{"compound": "LaZn5Ga7", "space_group": "Imm2, no. 44", "method": "r2SCAN", "DOS at the Fermi level [per eV per atom]": 0.33}
{"compound": "PtCuIn4", "space_group": "P4/mmm", "method": "r2SCAN", "DOS at the Fermi level [per eV per atom]": 0.34}